Simulation summary

Formula & Case & Functional & Remark & Migration barrier in the easiest direction minus the bulk's, plus the segregation energy [eV] \\
\hline
diffusion of the pair of substitutional Zn and a vacancy on Si sites along the coincidence interface of tetragonal MoSi2(110) with Ti-terminated TiN(111) & matched at 4:9 surface cells, rotated by 0.1°, TiN strained by 0.9% and 0.6% & PBEsol & the same calculation in r2SCAN missed its lab check; an idealized interface; may be too low, as the bulk's cell is small & -0.26 \\
diffusion of the Si vacancy along the coincidence interface of tetragonal WSi2(110) with N-terminated TiN(111) & matched at 4:9 surface cells, rotated by 0.2°, TiN strained by 1.2% and 0.4% & RPBE & the same calculation in r2SCAN missed its lab check; an idealized interface & -0.26 \\
diffusion of the Si vacancy along the coincidence interface of Si-terminated CoSi2(111) with Si-terminated 3C-SiC(111) & matched at 9:13 surface cells, rotated by 13.9°, SiC strained by 1.5% and 1.5% & PBEsol & the same calculation in r2SCAN missed its lab check; an idealized interface & -0.98 \\
diffusion of the Mo self-interstitial along the coincidence interface of tetragonal MoSi2(110) with bcc Ta(110) & matched at 3:7 surface cells, rotated by 24.7°, Ta strained by 1.4% and -3.1% & RPBE & the same calculation in r2SCAN missed its lab check; an idealized interface; metastable, as the host can rebuild around the defect; the defect's lowest form includes an antisite, and might come apart; may depend on the cell's width & -2.90 \\